Computed values

1. Si, Caᵢ center, charge +1, spin 1/2, about C3v symmetry, nucleus: Si with 4 Si at 2.35 to 2.36 Å, 8.07 Å from the atom with the most spin, mean of 6 alike: HSE06 (remark: probably depends on the cell's size) net spin on the atom (in its Voronoi cell) 0.004 electrons, net s spin on the atom (in its PAW sphere) 0.002 electrons